First-principles data

Task: estimate the r2SCAN shifted to the HSE06 gap result for FrYB₄H₁₆ in I4₁/a, no. 88.
Answer: direct absorption edge (α = 1 μm⁻¹) 7.46 eV, calculated E_onset − E_g 0.02 eV, direct absorption edge (α = 10 μm⁻¹) 7.56 eV, optical absorption coefficient for vertical transitions at a wavelength of 589 nm 0.00 per μm and limiting efficiency of a 0.5-micrometre-thick solar cell based on the direct absorption spectrum 0.0 %

Q: What does r2SCAN shifted to the HSE06 gap give for Al₄ZnO₇ in C2/c, no. 15?
A: The direct absorption edge (α = 1 μm⁻¹) is 5.95 eV, the calculated E_onset − E_g is 0.10 eV, the direct absorption edge (α = 10 μm⁻¹) is 7.11 eV, the optical absorption coefficient for vertical transitions at a wavelength of 589 nm is 0.00 per μm and the limiting efficiency of a 0.5-micrometre-thick solar cell based on the direct absorption spectrum is 0.0 %.

Q: What does r2SCAN shifted to the HSE06 gap give for ZrHfAmKO₆ in Cm, no. 8?
A: The direct absorption edge (α = 1 μm⁻¹) is 3.26 eV, the calculated E_onset − E_g is 0.00 eV, the direct absorption edge (α = 10 μm⁻¹) is 6.20 eV, the optical absorption coefficient for vertical transitions at a wavelength of 589 nm is 0.00 per μm and the limiting efficiency of a 0.5-micrometre-thick solar cell based on the direct absorption spectrum is 1.9 %.

Q: What does r2SCAN+U shifted to the HSE06 gap give for MgFeVP₄O₁₄ in P1, no. 1?
A: The direct absorption edge (α = 1 μm⁻¹) is 2.92 eV, the calculated E_onset − E_g is 0.00 eV, the direct absorption edge (α = 10 μm⁻¹) is 4.57 eV, the optical absorption coefficient for vertical transitions at a wavelength of 589 nm is 0.00 per μm and the limiting efficiency of a 0.5-micrometre-thick solar cell based on the direct absorption spectrum is 1.7 %.

Q: What does r2SCAN shifted to the HSE06 gap give for Pa₂N₃F in C2/m, no. 12?
A: The direct absorption edge (α = 1 μm⁻¹) is 3.07 eV, the calculated E_onset − E_g is 0.13 eV, the direct absorption edge (α = 10 μm⁻¹) is 3.35 eV, the optical absorption coefficient for vertical transitions at a wavelength of 589 nm is 0.00 per μm and the limiting efficiency of a 0.5-micrometre-thick solar cell based on the direct absorption spectrum is 3.7 %.

Task: estimate the r2SCAN shifted to the HSE06 gap result for Y5O4F7 in Aea2.
Answer: direct absorption edge (α = 1 μm⁻¹) 7.42 eV, calculated E_onset − E_g 0.44 eV, direct absorption edge (α = 10 μm⁻¹) 7.67 eV, optical absorption coefficient for vertical transitions at a wavelength of 589 nm 0.00 per μm and limiting efficiency of a 0.5-micrometre-thick solar cell based on the direct absorption spectrum 0.0 %

Task: estimate the r2SCAN+U+rVV10 shifted to the HSE06 gap result for ScCo₂CsCl₈ in C2/m, no. 12.
Answer: direct absorption edge (α = 1 μm⁻¹) 4.32 eV, calculated E_onset − E_g 0.10 eV, direct absorption edge (α = 10 μm⁻¹) 4.77 eV, optical absorption coefficient for vertical transitions at a wavelength of 589 nm 0.00 per μm and limiting efficiency of a 0.5-micrometre-thick solar cell based on the direct absorption spectrum 0.0 %

Q: What does r2SCAN shifted to the HSE06 gap give for ZrCs₂Ge₂O₇ in C2/c, no. 15?
A: The direct absorption edge (α = 1 μm⁻¹) is 6.35 eV, the calculated E_onset − E_g is 0.54 eV, the direct absorption edge (α = 10 μm⁻¹) is 6.74 eV, the optical absorption coefficient for vertical transitions at a wavelength of 589 nm is 0.00 per μm and the limiting efficiency of a 0.5-micrometre-thick solar cell based on the direct absorption spectrum is 0.0 %.

Task: estimate the r2SCAN shifted to the HSE06 gap result for NbLaBa₂O₆ in C2/m, no. 12.
Answer: direct absorption edge (α = 1 μm⁻¹) 4.87 eV, calculated E_onset − E_g 0.29 eV, direct absorption edge (α = 10 μm⁻¹) 5.41 eV, optical absorption coefficient for vertical transitions at a wavelength of 589 nm 0.00 per μm and limiting efficiency of a 0.5-micrometre-thick solar cell based on the direct absorption spectrum 0.0 %

Task: estimate the r2SCAN+U+rVV10 shifted to the HSE06 gap result for CrHg₂F₈ in C2/m, no. 12.
Answer: direct absorption edge (α = 1 μm⁻¹) 2.79 eV, calculated E_onset − E_g 0.11 eV, direct absorption edge (α = 10 μm⁻¹) 4.70 eV, optical absorption coefficient for vertical transitions at a wavelength of 589 nm 0.00 per μm and limiting efficiency of a 0.5-micrometre-thick solar cell based on the direct absorption spectrum 6.4 %

Task: estimate the r2SCAN+rVV10 shifted to the HSE06 gap result for C₁₆H₁₂N₂O₂ in P1̄, no. 2.
Answer: direct absorption edge (α = 1 μm⁻¹) 3.67 eV, calculated E_onset − E_g 0.07 eV, direct absorption edge (α = 10 μm⁻¹) 3.70 eV, optical absorption coefficient for vertical transitions at a wavelength of 589 nm 0.00 per μm and limiting efficiency of a 0.5-micrometre-thick solar cell based on the direct absorption spectrum 0.6 %

Task: estimate the r2SCAN shifted to the HSE06 gap result for AgTaO₃ (silver tantalate) in Pnma, no. 62.
Answer: direct absorption edge (α = 1 μm⁻¹) 3.40 eV, calculated E_onset − E_g 0.01 eV, direct absorption edge (α = 10 μm⁻¹) 3.71 eV, optical absorption coefficient for vertical transitions at a wavelength of 589 nm 0.00 per μm and limiting efficiency of a 0.5-micrometre-thick solar cell based on the direct absorption spectrum 1.7 %

Task: estimate the r2SCAN shifted to the HSE06 gap result for SbOCl (antimony chloride oxide) in P2₁/c, no. 14.
Answer: direct absorption edge (α = 1 μm⁻¹) 4.43 eV, calculated E_onset − E_g 0.21 eV, direct absorption edge (α = 10 μm⁻¹) 4.60 eV, optical absorption coefficient for vertical transitions at a wavelength of 589 nm 0.00 per μm and limiting efficiency of a 0.5-micrometre-thick solar cell based on the direct absorption spectrum 0.0 %

Q: What does r2SCAN shifted to the HSE06 gap give for PbSrSiO₄ in P2₁2₁2₁, no. 19?
A: The direct absorption edge (α = 1 μm⁻¹) is 5.04 eV, the calculated E_onset − E_g is 0.09 eV, the direct absorption edge (α = 10 μm⁻¹) is 5.07 eV, the optical absorption coefficient for vertical transitions at a wavelength of 589 nm is 0.00 per μm and the limiting efficiency of a 0.5-micrometre-thick solar cell based on the direct absorption spectrum is 0.0 %.

Q: What does r2SCAN+rVV10 shifted to the HSE06 gap give for BiF₅ (bismuth(V) fluoride) in C2/c, no. 15?
A: The direct absorption edge (α = 1 μm⁻¹) is 4.56 eV, the calculated E_onset − E_g is 0.38 eV, the direct absorption edge (α = 10 μm⁻¹) is 4.90 eV, the optical absorption coefficient for vertical transitions at a wavelength of 589 nm is 0.00 per μm and the limiting efficiency of a 0.5-micrometre-thick solar cell based on the direct absorption spectrum is 0.0 %.

Q: What does r2SCAN+U shifted to the HSE06 gap give for Li2SrUF8 in I-4?
A: The direct absorption edge (α = 1 μm⁻¹) is 4.79 eV, the calculated E_onset − E_g is 1.34 eV, the direct absorption edge (α = 10 μm⁻¹) is 7.09 eV, the optical absorption coefficient for vertical transitions at a wavelength of 589 nm is 0.00 per μm and the limiting efficiency of a 0.5-micrometre-thick solar cell based on the direct absorption spectrum is 0.1 %.

Task: estimate the r2SCAN+rVV10 shifted to the HSE06 gap result for C₅H₉N₉O₂S in P1̄, no. 2.
Answer: direct absorption edge (α = 1 μm⁻¹) 4.03 eV, calculated E_onset − E_g 0.34 eV, direct absorption edge (α = 10 μm⁻¹) 4.16 eV, optical absorption coefficient for vertical transitions at a wavelength of 589 nm 0.00 per μm and limiting efficiency of a 0.5-micrometre-thick solar cell based on the direct absorption spectrum 0.0 %

Task: estimate the r2SCAN+rVV10 shifted to the HSE06 gap result for Rb₂SiSe₂S in C2/m, no. 12.
Answer: direct absorption edge (α = 1 μm⁻¹) 4.01 eV, calculated E_onset − E_g 0.54 eV, direct absorption edge (α = 10 μm⁻¹) 4.35 eV, optical absorption coefficient for vertical transitions at a wavelength of 589 nm 0.00 per μm and limiting efficiency of a 0.5-micrometre-thick solar cell based on the direct absorption spectrum 0.2 %

Q: What does r2SCAN shifted to the HSE06 gap give for CsCO₂N₅ in C2/c, no. 15?
A: The direct absorption edge (α = 1 μm⁻¹) is 4.30 eV, the calculated E_onset − E_g is 0.03 eV, the direct absorption edge (α = 10 μm⁻¹) is 4.35 eV, the optical absorption coefficient for vertical transitions at a wavelength of 589 nm is 0.00 per μm and the limiting efficiency of a 0.5-micrometre-thick solar cell based on the direct absorption spectrum is 0.0 %.

Q: What does r2SCAN+rVV10 shifted to the HSE06 gap give for ordered CsI₀.₇₅Cl₀.₂₅ in Cmmm, no. 65?
A: The direct absorption edge (α = 1 μm⁻¹) is 5.02 eV, the calculated E_onset − E_g is 0.11 eV, the direct absorption edge (α = 10 μm⁻¹) is 5.48 eV, the optical absorption coefficient for vertical transitions at a wavelength of 589 nm is 0.00 per μm and the limiting efficiency of a 0.5-micrometre-thick solar cell based on the direct absorption spectrum is 0.0 %.

Q: What does r2SCAN+U shifted to the HSE06 gap give for perovskite holmium orthocobaltite (remark: 4f levels left out)?
A: The direct absorption edge (α = 1 μm⁻¹) is 3.30 eV, the calculated E_onset − E_g is 0.12 eV, the direct absorption edge (α = 10 μm⁻¹) is 3.50 eV, the optical absorption coefficient for vertical transitions at a wavelength of 589 nm is 0.00 per μm and the limiting efficiency of a 0.5-micrometre-thick solar cell based on the direct absorption spectrum is 2.3 %.

Task: estimate the r2SCAN+rVV10 shifted to the HSE06 gap result for ordered K₀.₂₅Na₀.₇₅Cl in Cmmm, no. 65.
Answer: direct absorption edge (α = 1 μm⁻¹) 6.46 eV, calculated E_onset − E_g 0.02 eV, direct absorption edge (α = 10 μm⁻¹) 7.15 eV, optical absorption coefficient for vertical transitions at a wavelength of 589 nm 0.00 per μm and limiting efficiency of a 0.5-micrometre-thick solar cell based on the direct absorption spectrum 0.0 %

Task: estimate the r2SCAN shifted to the HSE06 gap result for BaGeB₂S₆ in P1, no. 1.
Answer: direct absorption edge (α = 1 μm⁻¹) 3.76 eV, calculated E_onset − E_g 0.18 eV, direct absorption edge (α = 10 μm⁻¹) 3.88 eV, optical absorption coefficient for vertical transitions at a wavelength of 589 nm 0.00 per μm and limiting efficiency of a 0.5-micrometre-thick solar cell based on the direct absorption spectrum 0.4 %

Q: What does r2SCAN+rVV10 shifted to the HSE06 gap give for C12H15Cl3 in P-1?
A: The direct absorption edge (α = 1 μm⁻¹) is 4.55 eV, the calculated E_onset − E_g is 0.21 eV, the direct absorption edge (α = 10 μm⁻¹) is 4.61 eV, the optical absorption coefficient for vertical transitions at a wavelength of 589 nm is 0.00 per μm and the limiting efficiency of a 0.5-micrometre-thick solar cell based on the direct absorption spectrum is 0.0 %.

Task: estimate the r2SCAN shifted to the HSE06 gap result for YbF₃ (ytterbium(III) fluoride) in Pnma, no. 62.
Answer: direct absorption edge (α = 1 μm⁻¹) 6.40 eV, calculated E_onset − E_g 0.07 eV, direct absorption edge (α = 10 μm⁻¹) 13.35 eV, optical absorption coefficient for vertical transitions at a wavelength of 589 nm 0.00 per μm and limiting efficiency of a 0.5-micrometre-thick solar cell based on the direct absorption spectrum 0.0 %

Q: What does r2SCAN shifted to the HSE06 gap give for AlCd₂NaS₄ in I4̄2m, no. 121?
A: The direct absorption edge (α = 1 μm⁻¹) is 3.23 eV, the calculated E_onset − E_g is 0.16 eV, the direct absorption edge (α = 10 μm⁻¹) is 4.17 eV, the optical absorption coefficient for vertical transitions at a wavelength of 589 nm is 0.00 per μm and the limiting efficiency of a 0.5-micrometre-thick solar cell based on the direct absorption spectrum is 2.7 %.

Q: What does r2SCAN+U shifted to the HSE06 gap give for Li3NiCoMnO6 in C2?
A: The direct absorption edge (α = 1 μm⁻¹) is 3.42 eV, the calculated E_onset − E_g is 0.10 eV, the direct absorption edge (α = 10 μm⁻¹) is 3.59 eV, the optical absorption coefficient for vertical transitions at a wavelength of 589 nm is 0.00 per μm and the limiting efficiency of a 0.5-micrometre-thick solar cell based on the direct absorption spectrum is 1.5 %.

Task: estimate the r2SCAN shifted to the HSE06 gap result for RbZnPO₄ (rubidium zinc phosphate) in P2₁, no. 4.
Answer: direct absorption edge (α = 1 μm⁻¹) 6.67 eV, calculated E_onset − E_g 0.96 eV, direct absorption edge (α = 10 μm⁻¹) 7.46 eV, optical absorption coefficient for vertical transitions at a wavelength of 589 nm 0.00 per μm and limiting efficiency of a 0.5-micrometre-thick solar cell based on the direct absorption spectrum 0.0 %

Task: estimate the r2SCAN+rVV10 shifted to the HSE06 gap result for Pb₂Br₃F in C2/m, no. 12.
Answer: direct absorption edge (α = 1 μm⁻¹) 3.73 eV, calculated E_onset − E_g 0.39 eV, direct absorption edge (α = 10 μm⁻¹) 4.37 eV, optical absorption coefficient for vertical transitions at a wavelength of 589 nm 0.00 per μm and limiting efficiency of a 0.5-micrometre-thick solar cell based on the direct absorption spectrum 0.5 %

Task: estimate the r2SCAN shifted to the HSE06 gap result for NpSrLi₂F₈ in C2, no. 5.
Answer: direct absorption edge (α = 1 μm⁻¹) 4.20 eV, calculated E_onset − E_g 0.14 eV, direct absorption edge (α = 10 μm⁻¹) 7.09 eV, optical absorption coefficient for vertical transitions at a wavelength of 589 nm 0.00 per μm and limiting efficiency of a 0.5-micrometre-thick solar cell based on the direct absorption spectrum 0.0 %

Task: estimate the r2SCAN+rVV10 shifted to the HSE06 gap result for Al(OH)2Br·2H2O in C2/c.
Answer: direct absorption edge (α = 1 μm⁻¹) 6.36 eV, calculated E_onset − E_g 0.06 eV, direct absorption edge (α = 10 μm⁻¹) 6.97 eV, optical absorption coefficient for vertical transitions at a wavelength of 589 nm 0.00 per μm and limiting efficiency of a 0.5-micrometre-thick solar cell based on the direct absorption spectrum 0.0 %

Q: What does r2SCAN shifted to the HSE06 gap give for CuPdTeO6 in C2/c?
A: The direct absorption edge (α = 1 μm⁻¹) is 2.76 eV, the calculated E_onset − E_g is 0.10 eV, the direct absorption edge (α = 10 μm⁻¹) is 3.25 eV, the optical absorption coefficient for vertical transitions at a wavelength of 589 nm is 0.00 per μm and the limiting efficiency of a 0.5-micrometre-thick solar cell based on the direct absorption spectrum is 7.3 %.